First-principles data

- α-cristobalite SiO2(101) slab with single (Q3) silanols at a coverage of 4.9 nm⁻², adsorbed product of the step O-Zr(C5H5)(NMe2)2* + H2O → O-Zr(C5H5)(NMe2)(OH)* + HNMe2 (earlier: ZrCp(NMe2)3 binds at O-H and loses NMe2 as HNMe2), surface coverage 0.61 nm⁻²: r2SCAN on r2SCAN+rVV10 geometries (remark: the product may have lower forms) ΔVL on adsorption with respect to the adsorbate-free substrate -0.56 eV